DFT results

formula & system & method & remark & result \\
\hline
an O vacancy near the interface of SiO2 on the polar faces of Al0.25Ga0.75N & 5.6 Å into the amorphous SiO2 from interface 1, the metal face, (0001), of Al0.25Ga0.75N against SiO2, at a site bonded to 2 Si & DFT-HSE06 & one site in one model & total spin moment in charge state 0 0.00 μB; minimum Si–Si distance across the vacancy (q = 0) 2.68 Å \\
interstitial O near the Al2O3/Si(001) interface & 0.5 Å into the amorphous Al2O3 from interface 2, the lower (001) face of Si against Al2O3, bonded to 2 Si at charge 0, bonded to 3 Al at charge -2 & DFT-HSE06 & one site in one model; the defect moves or rebonds away from this site; its depth differs with its charge & total spin moment in charge state -2 0.00 μB; distance from the O atom to its nearest bonded neighbor, Al, in the -2 charge state 1.747 Å; IAO atomic charge of O for the defect in charge state -2 -0.93 e \\